## ZrCrNi$_4$ (F-43m, No. 216), neutral Ni-on-Zr antisite, supercell size: 24 atoms
rev-vdW-DF2 results
remark: not the ground state
density of states N(E) averaged over approximately E$_F$ ± 0.4 eV: 1.249 states/eV per atom
near-E$_F$ spin polarization: 11.41 %
M$_{tot}$ per cell: 18.77 μ_B
largest local spin magnetic moment μ$_{spin}$: 3.095 μ_B

## ordered Sn$_{0.4}$Ge$_{0.6}$ (I4$_1$, No. 80), neutral Ge vacancy (next to 2 Ge and 2 Sn), supercell size: 30 atoms
HSE06 results
density of states N(E) averaged over approximately E$_F$ ± 0.4 eV: 0.150 states/eV per atom

## La$_2$PdRh (Pm, No. 6)
r2SCAN results
density of states N(E) averaged over approximately E$_F$ ± 0.4 eV: 0.577 states/eV per atom
G$_H$: 17.89 GPa
modulus of elasticity (Hill average): 49.76 GPa
ΔE$_{mix}$ vs. Cmcm LaRh and Cmcm LaPd: -14.14 meV atom⁻¹
VRH Poisson's ratio: 0.391
longitudinal wave speed c$_L$ in a polycrystal: 3.479 km s⁻¹

## YNi$_4$In (F-43m, No. 216), neutral Y vacancy, supercell size: 24 atoms
r2SCAN results
density of states N(E) averaged over approximately E$_F$ ± 0.4 eV: 0.841 states/eV per atom

## RuNi4Si10 (R-3m), Ge substituting for Si (site 4 of 5), 3.33% Ge
rev-vdW-DF2 results
density of states N(E) averaged over approximately E$_F$ ± 0.4 eV: 0.273 states/eV per atom

## ScZr2InN (P4/mmm), neutral O interstitial, 30-atom cell
OFR2 results
density of states N(E) averaged over approximately E$_F$ ± 0.4 eV: 0.603 states/eV per atom

## NbW$_3$Se$_4$Te$_4$ (Pm, No. 6)
rVV10 results
density of states N(E) averaged over approximately E$_F$ ± 0.4 eV: 0.412 states/eV per atom

## CoAgAl$_3$ (P3m1, No. 156), Sn on the Al site (8-fold site), on 1 of 18 sublattice sites
PBEsol results
density of states N(E) averaged over approximately E$_F$ ± 0.4 eV: 0.296 states/eV per atom

## NbTeS (P2/m, No. 10)
HSE06+D3(BJ) results
density of states N(E) averaged over approximately E$_F$ ± 0.4 eV: 0.385 states/eV per atom

## Zr$_3$Ir$_4$ (R-3, No. 148), Pt on the Ir site (14-fold site), on 1 of 16 sublattice sites
r²SCAN+rVV10 results
density of states N(E) averaged over approximately E$_F$ ± 0.4 eV: 0.552 states/eV per atom

## Ti$_4$MoCo$_3$ (P4/mmm, No. 123), Hf on the Ti site (next to 4 Co, 4 Mo and 6 Ti), on 1 of 16 sublattice sites
HSE06 results
density of states N(E) averaged over approximately E$_F$ ± 0.4 eV: 0.637 states/eV per atom

## CoNiW2P4 (P-3m1), neutral W vacancy, 32-atom cell
M11-L results
density of states N(E) averaged over approximately E$_F$ ± 0.4 eV: 0.303 states/eV per atom

## Fe$_2$CoNi$_4$ (I4/mmm, No. 139), Ru on the Fe site, doped with 25% ruthenium
AM05 results
density of states N(E) averaged over approximately E$_F$ ± 0.4 eV: 1.412 states/eV per atom
near-E$_F$ spin polarization: -22.71 %
M$_{tot}$ per cell: 12.99 μ_B
largest local spin magnetic moment μ$_{spin}$: 2.397 μ_B

## Ti$_2$InN (R3m, No. 160), O on the N site, on 1 of 7 sublattice sites
LDA results
remark: doubtful: the average over energy may be far from the value at the Fermi level itself, and can even change the other way
density of states N(E) averaged over approximately E$_F$ ± 0.4 eV: 0.540 states/eV per atom

## Ta8Al (I4/mmm), neutral Ta vacancy (next to 1 Al and 13 Ta), 27-atom cell
v2-sregTM results
density of states N(E) averaged over approximately E$_F$ ± 0.4 eV: 0.964 states/eV per atom

## IrCo$_3$Ag$_3$Cu (P-4m2, No. 115)
r2SCAN results
density of states N(E) averaged over approximately E$_F$ ± 0.4 eV: 0.682 states/eV per atom
near-E$_F$ spin polarization: -61.73 %
largest local spin magnetic moment μ$_{spin}$: 2.094 μ_B

## AgCuS$_6$ (P-1, No. 2), neutral S vacancy (next to 2 Cu and 1 S), supercell size: 32 atoms
r2SCAN results
density of states N(E) averaged over approximately E$_F$ ± 0.4 eV: 0.312 states/eV per atom

## ordered Ti$_2$Ga$_{0.5}$Al$_{0.5}$N (P-6m2, No. 187), neutral Al-on-Ti antisite (site 2 of 2), supercell size: 32 atoms
PBEsol results
density of states N(E) averaged over approximately E$_F$ ± 0.4 eV: 0.420 states/eV per atom

## Sc$_4$Pt$_3$Ga (R-3m, No. 166), neutral Pt vacancy (8-fold site), supercell size: 32 atoms
HSE06 results
density of states N(E) averaged over approximately E$_F$ ± 0.4 eV: 0.441 states/eV per atom

## TiPt$_{12}$In$_3$ (P4/mmm, No. 123), neutral Pt vacancy (site 3 of 5), supercell size: 32 atoms
OFR2 results
density of states N(E) averaged over approximately E$_F$ ± 0.4 eV: 0.597 states/eV per atom

## TiRhPdCu (Pmmm, No. 47), neutral Ti vacancy, supercell size: 32 atoms
r²SCAN+SOC results
density of states N(E) averaged over approximately E$_F$ ± 0.4 eV: 0.414 states/eV per atom

## Ta$_2$Mo (P-3m1, No. 164), Nb on the Ta site (next to 6 Mo and 2 Ta), on 1 of 24 sublattice sites
r2SCAN results
density of states N(E) averaged over approximately E$_F$ ± 0.4 eV: 0.943 states/eV per atom

## Mg$_3$Y$_2$Cu (R-3m, No. 166), neutral Cu vacancy, supercell size: 24 atoms
LDA results
density of states N(E) averaged over approximately E$_F$ ± 0.4 eV: 0.976 states/eV per atom

## AuCu$_3$ (Pmmm, No. 47)
r2SCAN results
density of states N(E) averaged over approximately E$_F$ ± 0.4 eV: 0.282 states/eV per atom

## Pd$_5$CuAs (P4/mmm, No. 123)
PBEsol results
density of states N(E) averaged over approximately E$_F$ ± 0.4 eV: 0.652 states/eV per atom

## Mg3Sc12Zr (P4/mmm), Cd substituting for Sc (site 2 of 5), 1 in 24
r²SCAN+SOC results
density of states N(E) averaged over approximately E$_F$ ± 0.4 eV: 1.476 states/eV per atom

## La3Cu2Al3 (P21/m), Ni substituting for Cu, 1 in 8
r2SCAN results
density of states N(E) averaged over approximately E$_F$ ± 0.4 eV: 0.701 states/eV per atom

## TiNbCN (C2/m, No. 12), W on the Ti site (next to 5 C and 1 N), on 1 of 12 sublattice sites
HSE06 results
density of states N(E) averaged over approximately E$_F$ ± 0.4 eV: 0.307 states/eV per atom

## L12 TaCo$_3$, Sn on the Ta site, on 1 of 8 sublattice sites
r2SCAN results
density of states N(E) averaged over approximately E$_F$ ± 0.4 eV: 0.879 states/eV per atom

## zirconium ditelluride (P6$_3$mc, No. 186), Sb on the Te site (site 2 of 2), on 1 of 16 sublattice sites
rev-vdW-DF2 results
remark: doubtful: the average over energy may be far from the value at the Fermi level itself, and can even change the other way
density of states N(E) averaged over approximately E$_F$ ± 0.4 eV: 0.367 states/eV per atom

## A15 trimolybdenum silicide, Nb on the Si site, doped with 12.5% niobium
r²SCAN+rVV10+SOC results
density of states N(E) averaged over approximately E$_F$ ± 0.4 eV: 0.522 states/eV per atom

## rock-salt zirconium carbide (Fm-3m, No. 225), Na on the Zr site, on 1 of 16 sublattice sites
HSE06 results
density of states N(E) averaged over approximately E$_F$ ± 0.4 eV: 0.224 states/eV per atom